First-principles data

ωB97M-V/SMD//B3LYP-D4 with no outer waters predicts that [Cu(C3H4N2)(OH)]⁰(aq) (linear, singlet, ligand bound by 1 ring N, protonated at ring N; ligand, in any protonation state: pyrazole) has an intrinsic atomic orbital partial charge on copper of 0.68 e, an intrinsic atomic orbital charge on the pyrazole ligand of 0.14 e, a q_IAO(OH ligand) of -0.82 e and a maximum hydrogen IAO charge of 0.377 e.